r2SCAN+rVV10 predicts that amorphous Ge45Sb18Te37 (remark: a learned potential made the glass; this method failed its lab check; its conductivities tend to be low) has a Allen-Feldman thermal conductivity (100 K) of 0.153 W/(m K), a Allen-Feldman thermal conductivity (150 K) of 0.160 W/(m K), a Allen-Feldman thermal conductivity (200 K) of 0.163 W/(m K), a Allen-Feldman thermal conductivity (250 K) of 0.165 W/(m K), a Allen-Feldman thermal conductivity (400 K) of 0.166 W/(m K) and a Allen-Feldman thermal conductivity (500 K) of 0.167 W/(m K).
r2SCAN+rVV10 gives amorphous 84.4HfO2·15.6Lu2O3 (remark: a learned potential made the glass; this method failed its lab check; its conductivities tend to be low) a Allen-Feldman thermal conductivity (100 K) of 0.404 W/(m K), a Allen-Feldman thermal conductivity (150 K) of 0.548 W/(m K), a Allen-Feldman thermal conductivity (200 K) of 0.656 W/(m K), a Allen-Feldman thermal conductivity (250 K) of 0.735 W/(m K), a Allen-Feldman thermal conductivity (400 K) of 0.862 W/(m K) and a Allen-Feldman thermal conductivity (500 K) of 0.901 W/(m K).
r2SCAN+rVV10 predicts that amorphous Hf0.47Si0.31Zr0.22O1.15N0.567 (remark: a learned potential made the glass; this method failed its lab check; its conductivities tend to be low) has a Allen-Feldman thermal conductivity (100 K) of 0.347 W/(m K), a Allen-Feldman thermal conductivity (150 K) of 0.485 W/(m K), a Allen-Feldman thermal conductivity (200 K) of 0.593 W/(m K), a Allen-Feldman thermal conductivity (250 K) of 0.675 W/(m K), a Allen-Feldman thermal conductivity (400 K) of 0.816 W/(m K) and a Allen-Feldman thermal conductivity (500 K) of 0.863 W/(m K).
r2SCAN+rVV10 predicts that amorphous Ge18Se29Te27S26 (remark: a learned potential made the glass; this method failed its lab check; its conductivities tend to be low) has a Allen-Feldman thermal conductivity (100 K) of 0.124 W/(m K), a Allen-Feldman thermal conductivity (150 K) of 0.130 W/(m K), a Allen-Feldman thermal conductivity (200 K) of 0.133 W/(m K), a Allen-Feldman thermal conductivity (250 K) of 0.135 W/(m K), a Allen-Feldman thermal conductivity (400 K) of 0.137 W/(m K) and a Allen-Feldman thermal conductivity (500 K) of 0.137 W/(m K).
r2SCAN+rVV10 predicts that amorphous 57.3Al2O3·29.1SiO2·13.7La2O3 (remark: a learned potential made the glass; this method failed its lab check; its conductivities tend to be low) has a Allen-Feldman thermal conductivity (100 K) of 0.429 W/(m K), a Allen-Feldman thermal conductivity (150 K) of 0.644 W/(m K), a Allen-Feldman thermal conductivity (200 K) of 0.804 W/(m K), a Allen-Feldman thermal conductivity (250 K) of 0.921 W/(m K), a Allen-Feldman thermal conductivity (400 K) of 1.12 W/(m K) and a Allen-Feldman thermal conductivity (500 K) of 1.18 W/(m K).
r2SCAN+rVV10 predicts that amorphous Bi55Zr23Ta22 oxide (remark: a learned potential made the glass; this method failed its lab check; its conductivities tend to be low) has a Allen-Feldman thermal conductivity (100 K) of 0.308 W/(m K), a Allen-Feldman thermal conductivity (150 K) of 0.418 W/(m K), a Allen-Feldman thermal conductivity (200 K) of 0.500 W/(m K), a Allen-Feldman thermal conductivity (250 K) of 0.558 W/(m K), a Allen-Feldman thermal conductivity (400 K) of 0.649 W/(m K) and a Allen-Feldman thermal conductivity (500 K) of 0.677 W/(m K).
r2SCAN+rVV10 gives amorphous Ge55Si45 oxide (remark: a learned potential made the glass; the cells have voids; this method failed its lab check; its conductivities tend to be low) a Allen-Feldman thermal conductivity (600 K) of 0.727 W/(m K).
r2SCAN+rVV10 gives amorphous 37.8Ga2O3·30.3In2O3·18.5SnO2·13.4ZnO (remark: a learned potential made the glass; this method failed its lab check; its conductivities tend to be low) a Allen-Feldman thermal conductivity (600 K) of 0.907 W/(m K).
r2SCAN+rVV10 predicts that amorphous 73.4TiO2·12Nb2O5·8.9Al2O3·5.7La2O3 (remark: a learned potential made the glass; this method failed its lab check; its conductivities tend to be low) has a Allen-Feldman thermal conductivity (100 K) of 0.467 W/(m K), a Allen-Feldman thermal conductivity (150 K) of 0.688 W/(m K), a Allen-Feldman thermal conductivity (200 K) of 0.852 W/(m K), a Allen-Feldman thermal conductivity (250 K) of 0.971 W/(m K), a Allen-Feldman thermal conductivity (400 K) of 1.17 W/(m K) and a Allen-Feldman thermal conductivity (500 K) of 1.23 W/(m K).
r2SCAN+rVV10 predicts that an amorphous solid of 15.0% Ga, 20.0% Ge, 65.0% Se by atoms (remark: a learned potential made the glass; this method failed its lab check; its conductivities tend to be low) has a Allen-Feldman thermal conductivity (600 K) of 0.177 W/(m K).
r2SCAN+rVV10 gives amorphous Ge17Te33S50 (remark: a learned potential made the glass; this method failed its lab check; its conductivities tend to be low) a Allen-Feldman thermal conductivity (600 K) of 0.145 W/(m K).
r2SCAN+rVV10 predicts that amorphous As25Te49Se26 (remark: a learned potential made the glass; this method failed its lab check; its conductivities tend to be low) has a Allen-Feldman thermal conductivity (100 K) of 0.126 W/(m K), a Allen-Feldman thermal conductivity (150 K) of 0.130 W/(m K), a Allen-Feldman thermal conductivity (200 K) of 0.132 W/(m K), a Allen-Feldman thermal conductivity (250 K) of 0.133 W/(m K), a Allen-Feldman thermal conductivity (400 K) of 0.134 W/(m K) and a Allen-Feldman thermal conductivity (500 K) of 0.134 W/(m K).
r2SCAN+rVV10 gives amorphous 38.9In2O3·34.7SiO2·15.3SnO2·11.1ZnO (remark: a learned potential made the glass; this method failed its lab check; its conductivities tend to be low) a Allen-Feldman thermal conductivity (100 K) of 0.385 W/(m K), a Allen-Feldman thermal conductivity (150 K) of 0.493 W/(m K), a Allen-Feldman thermal conductivity (200 K) of 0.564 W/(m K), a Allen-Feldman thermal conductivity (250 K) of 0.613 W/(m K), a Allen-Feldman thermal conductivity (400 K) of 0.689 W/(m K) and a Allen-Feldman thermal conductivity (500 K) of 0.713 W/(m K).
r2SCAN+rVV10 gives amorphous 65.2ZnO·12.4Ga2O3·22.5WO3 (remark: a learned potential made the glass; this method failed its lab check; its conductivities tend to be low) a Allen-Feldman thermal conductivity (600 K) of 0.680 W/(m K).
r2SCAN+rVV10 gives amorphous 56.8HfO2·28.4ZrO2·5.3Y2O3·9.5SiO2 (remark: a learned potential made the glass; this method failed its lab check; its conductivities tend to be low) a Allen-Feldman thermal conductivity (100 K) of 0.416 W/(m K), a Allen-Feldman thermal conductivity (150 K) of 0.578 W/(m K), a Allen-Feldman thermal conductivity (200 K) of 0.697 W/(m K), a Allen-Feldman thermal conductivity (250 K) of 0.783 W/(m K), a Allen-Feldman thermal conductivity (400 K) of 0.920 W/(m K) and a Allen-Feldman thermal conductivity (500 K) of 0.962 W/(m K).
r2SCAN+rVV10 predicts that amorphous Ge29As30Se41 (remark: a learned potential made the glass; this method failed its lab check; its conductivities tend to be low) has a Allen-Feldman thermal conductivity (600 K) of 0.174 W/(m K).